## initially unpassivated ruthenium (10-10) surface with nitrogen adsorbed to an areal density of 17.4 atoms/nm², reaction NH3(g) → N(surface) + 3/2 H2(g), cell area 0.92 nm²
rev-vdW-DF2//r²SCAN+rVV10 results
remark: r2SCAN+rVV10 missed its lab check; a rebuilt layer, which a real surface needn't reach; r2SCAN+rVV10's magnetism here may be an artefact
mean reaction energy (from zero up to this coverage): 0.71 eV

## anatase TiO2 with 4 V for Ti and 1 Ti vacancy in 16 formula units, lowest arrangement found, stress-free, space group C2, the ideal anatase cell's axes a ≤ b, single domain at 0 K and fixed strain
GGA-PBEsol results
remark: the same calculation in r2SCAN+rVV10 missed its lab check; a very soft mode makes the permittivity uncertain along one axis; the cell is polar, so this may be a frozen ferroelectric's response
mean static permittivity: 95.8
static permittivity along a: 128
static permittivity along b: 128
static permittivity along c: 30.8